thiophene adsorbed on amorphous HfO2 with 6.7 OH per nm², coverage 0.84 per nm², intact by r2SCAN+rVV10 (remark: one small patch, and a learned potential made the glass) -> shortest interfacial S-Hf bond, adsorbate S to substrate Hf 3.23 Å